Computed values

compound  space group  method  mean bond length at the Ti site for 12-fold coordination [Å]
Hf5TiCo4Li6  Amm2  r2SCAN  2.846